Computed values

H$_2$O$_2$ adsorbed on β-Si$_3$N$_4$(0001) carrying 6.0 F atoms and 6.0 NH groups per square nanometre, adsorbed as the whole molecule, 0.67 per square nanometre; RPBE-D3//r2SCAN+rVV10 (remark: not checked against measurements); E$_{slab}$+ads − E$_{slab}$ − E$_{ads}$,free: -0.45 eV